When Al on In's site with added H near the interface of amorphous Al2O3 on amorphous In3GaZn2O8 (6.6 Å into the amorphous In3GaZn2O8 from interface 1) is calculated with r²SCAN (remark: one site in one model; not checked against measurements), the binding energy (positive if bound) relative to a free H atom (Fermi level at the VBM of amorphous In3GaZn2O8) is 4.71 eV, the binding energy (positive if bound) relative to a free H atom (Fermi level at mid-gap of amorphous In3GaZn2O8) is 4.12 eV and the binding energy (positive if bound) relative to a free H atom (Fermi level at the CBM of amorphous In3GaZn2O8) is 3.53 eV.
We ran HSE on a Si dangling bond (backed by three C) with added H near the interface of SiO2 on 4H-SiC(1-100) (0.3 Å into the 4H-SiC from interface 1) (remark: one site in one model; a lower structure may be missing; this method missed its lab check) and found that its binding energy (positive if bound) relative to a free H atom (charge 0 before and after) is 3.86 eV, its binding energy (positive if bound) relative to a free H atom (Fermi level at the VBM of 4H-SiC) is 2.28 eV, its binding energy (positive if bound) relative to a free H atom (Fermi level at mid-gap of 4H-SiC) is 3.85 eV and its binding energy (positive if bound) relative to a free H atom (Fermi level at the CBM of 4H-SiC) is 3.67 eV.